Simulation summary

rev-vdW-DF2 gives the band of the symmetric N-C stretch of CH3 bonded to N (mixed with the Si-O stretch of OH bonded to Si; Si-N stretch of N bonded to two C and Si; the lower in wavenumber of 2 such; one mode per cell) at the reacting site after the step O-H* + SiMe2(NMe2)2 → O-SiMe(NMe2)2* + CH4 on a-SiO2 (4.1 OH/nm²) (computational cell 1.5 nm² in area) (remark: one small patch, and a learned potential made the glass; the product may have lower forms) a bond length averaged over the stretching bonds of 1.477 angstrom. PBEsol gives the band of the Si-O stretch of OH bonded to Si (2 modes per cell) at the reacting site before the step O-H* + MoO2Cl2 → O-MoO2Cl* + HCl on Si(100)-(2×1) surface made up of H–Si–Si–OH dimers with all OH groups on one side of the row (computational cell 1.2 nm² in area) a bond length averaged over the stretching bonds of 1.677 angstrom. PBEsol gives the band of the Si-O stretch of OH bonded to Ga and Si (one mode per cell) at the reacting site after the step O-SiH2(NHtBu)* + H2O → O-SiH2(OH)* + tBuNH2 (earlier: SiH2(NHtBu)2 binds at O-H and loses NHtBu as tBuNH2) on a-InGaZnO4 (6.9 OH/nm²) (computational cell 1.2 nm² in area) (remark: one small patch, and a learned potential made the glass; the product may have lower forms) a bond length averaged over the stretching bonds of 1.682 angstrom.